Simulation summary

normal spinel Al2MgO4, point defect Ti_i by r²SCAN => distance from the Ti atom to its nearest neighbour, O (charge +4) 1.87 Å, distance from the Ti atom to its nearest neighbour, O (charge +3) 2.02 Å, distance from the Ti atom to its nearest neighbour, O (charge +2) 2.11 Å, distance from the Ti atom to its nearest neighbour, O (charge +1) 2.08 Å, distance from the Ti atom to its nearest neighbour, O (charge 0) 1.88 Å